First-principles data

rev-vdW-DF2 predicts that CH₃CC* → CH₂CC* + H* on Cu(111) (remark: this method missed its lab check) has an activation energy from the adsorbed reactant of 1.39 eV. HSE06-D3(BJ)//r²SCAN+rVV10 predicts that the reaction SiH2(g) + H* → SiH3* (insertion in a surface bond) at a surface Si atom on hydrogen-passivated silicon (110) surface (1.25 nm² cell) (remark: not checked against measurements; a structure isn't fully relaxed) has a ΔE_ads before reaction (negative if bound) of -1.22 eV and a reaction energy from separated reactants to product of -2.95 eV. r2SCAN predicts that Si at the Rh/α-Al₂O₃ coincidence phase boundary, (111) plane of Rh against the Al-terminated (0001) plane of α-Al₂O₃ (one solute atom per 0.75 nm², matched at 3:1 surface cells, rotated by 30°, Al2O3 strained by -2.2% and -2.2%) (remark: not checked against measurements; an idealized interface, with no sites tried inside the Al2O3; the cell's two interfaces act on each other across the thin layer; the host has moments that may be an artifact) has a lowest segregation energy, referenced to a substitutional site in bulk Rh (negative values favour segregation) of -0.43 eV. r²SCAN+rVV10 predicts that a gain peak (mostly the Ge-H stretch of GeH bonded to three Ge) in the infrared difference spectrum (after less before, reacting groups only, field normal to the surface, 20 cm-1 line width) of the step O-H* + MoO2Cl2 → O-MoO2Cl* + HCl on Ge(100)-(2×1), with one OH and one H on each dimer, and every OH on the same side of the row (1.3 nm² cell) (remark: the product may have lower forms) has a ν̃_harm of 2097 cm⁻¹. PBEsol predicts that AlN in the NaCl (B1) structure containing 4.17% magnesium and 4.17% tin on the metal sites (stress-free, one quasi-random Al44Mg2Sn2N48 cell) (remark: the same calculation in r2SCAN+rVV10 missed its lab check) has an energy above the wurtzite phase of 231.7 meV per formula unit. r2SCAN predicts that wurtzite GaN with Mg on 8.33% of the cation sites and Si on 8.33% of the cation sites ((0001) film at -2% biaxial strain, one quasi-random Ga40Mg4Si4N48 cell) (remark: not checked against measurements) has a static dielectric constant perpendicular to c at fixed strain of 9.10 and an εzz (static, z ∥ c) at constant strain of 10.47. HSE06 (partly with r²SCAN force constants) + T-matrix and Boltzmann transport gives an Al-for-B substitution (AlB) in cubic boron arsenide (neutral) (remark: the same calculation in r2SCAN missed its lab check) a phononic thermal conductivity at 300 K with 1 × 10¹⁷ defects per cubic centimeter of 1590 W/(m K), a κph (T = 300 K, n_def = 1 × 10¹⁸ cm⁻³) of 1350 W/(m K), a phononic thermal conductivity at 300 K with 1 × 10¹⁹ defects per cubic centimetre of 658 W/(m K), a lattice heat conductivity for 1 × 10²⁰ defects per cubic centimetre at 300 K of 201 W/(m K) and a phononic thermal conductivity at 300 K with 1 × 10²¹ defects per cubic centimetre of 73.6 W/(m K). spin-polarized r²SCAN+rVV10 on geometries relaxed without spin gives FE HfO₂(111) (Pca2_1) between V-terminated VN(111) plates with no voltage across them (6 cation planes thick, rock-salt VN strained to fit the film, abrupt single-domain model, polarization counted from cubic fluorite) (remark: the same calculation in r2SCAN+rVV10 missed its lab check; the electrode is strained by up to 7.3%; an electrode reconstructed; includes any change in the interface's bonding) a switching-induced shift of the electron injection barrier (P away from minus toward the electrode) of -0.21 eV. ωB97M-V/C-PCM//B3LYP-D4 gives Si–Si bond scission by HF₂⁻ in water for the silicon model cluster SiH₂(OH)–SiH₃ (3 further explicit waters, etchant at 1 mol/L, associative path) (remark: this method missed its lab check; the change with temperature is unreliable) a base-10 logarithm of the per-bond Eyring rate in s⁻¹ at 80 °C and an etchant concentration of 1 mol L⁻¹ of 2.7. HISS gives three-coordinated Si defect (2 × Si, 1 × O neighbors) near the interface of Si(001) with HfSiO₄ (0.6 Å into the Si from interface 2, the lower (001) face of Si against HfSiO4, total charge 0, reaction: Si-H → bare Si + H in a nearby bond) (remark: one path at one site in one model; the products have a lower arrangement; the same calculation in HSE06 missed its lab check) a reverse energy barrier of 0.61 eV and a total-energy change from initial to final state of 2.40 eV. LDA gives (Lu, Ta)-codoped t-ZrO₂ (P42/nmc) with dopants on 3.12% and 3.12% of cation sites, respectively (stress-free, one quasi-random Zr30LuTaO64 cell) (remark: not checked against measurements) a ⟨ε∞⟩ of 5.59. HSE06 predicts that S on O's site in monoclinic ZrO2 (P21/c) (on the O site with 3 Zr neighbours at a mean 2.09 Å, net spin 0 μB at charge +6 and 1 μB at charge +5, in a metastable form at charge +6) (remark: it has rearranged away from the named sites; one charge is never the lowest (negative U); an unsure charge correction) has a (6+/5+) thermodynamic transition level above the valence band edge of 2.19 eV and a (6+/5+) thermodynamic transition level below the conduction band edge of 3.10 eV.